Simulation summary

| crystal | space group | case | theory | E_f [eV] |
|---|---|---|---|---|
| Y6ScGaN8 | R-3m, #166 | Y_i^{0}, 48-atom simulation cell, with respect to the elemental phases | r2SCAN+rVV10 | 6.48 |
| ZnNbF6 | R-3 | neutral F interstitial, 32-atom cell, from the pure elements | PBEsol | -3.95 |